First-principles data

## Ta3Cr [P4/mmm], +1% biaxial strain in the (100) plane
PET-OMat-S (machine-learned potential) results
energy relative to the unstrained cell: 2.313 meV/atom
mean in-plane stress, positive in tension: 2.262 GPa

## Sn3Pb5O12 [P1], +1% (001) biaxial strain, out-of-plane dimension fixed
MACE-MPA-0 (machine-learned potential) results
energy relative to the unstrained cell: 1.681 meV/atom
mean in-plane stress, positive in tension: 1.689 GPa

## rock-salt indium nitride [Fm-3m], -2.4% (110) biaxial strain
r2SCAN results
energy relative to the unstrained cell: 18.37 meV/atom
mean in-plane stress, positive in tension: -10.01 GPa

## β′-molybdenum trioxide, +4.5% shear deformation between [010] and [001]
r2SCAN results
energy relative to the unstrained cell: 4.288 meV/atom
shear stress: 2.234 GPa

## L12 Pt3Ag, +1% uniaxial deformation along [110]
EAM (force field) results
energy relative to the unstrained cell: 0.850 meV/atom
uniaxial stress, positive in tension: 1.763 GPa

## pyrite-type SiN2, under uniaxial strain of +2% in the [111] direction, other dimensions fixed
r2SCAN results
energy relative to the unstrained cell: 7.934 meV/atom
uniaxial stress, positive in tension: 17.18 GPa

## mercury(II) molybdate [C2/c], -1.2% (100) biaxial strain
r2SCAN results
energy relative to the unstrained cell: 1.120 meV/atom
mean in-plane stress, positive in tension: -1.113 GPa

## AgInAt4 [I-4], -1.6% (001) biaxial strain
r2SCAN results
energy relative to the unstrained cell: 0.543 meV/atom
mean in-plane stress, positive in tension: -0.125 GPa